amorphous SiO2 with 4.1 OH per nm², loss peak (mostly the symmetric C-H stretch of CH3 bonded to C) in the infrared difference spectrum (after less before, reacting groups only, field normal to the surface, 20 cm-1 line width) of the step O-H* + O-Ru(EtCp)* → (O)2Ru* + EtCpH (earlier: Ru(EtCp)(dmpd) binds at O-H and loses dmpd as Hdmpd; dmpd = 2,4-dimethylpentadienyl), 1.5 nm² cell | r2SCAN+rVV10 (remark: such values missed their lab check in r2SCAN+rVV10; one small patch, and a learned potential made the glass; the product may have lower forms) | vibrational frequency in the harmonic approximation: 3019 1/cm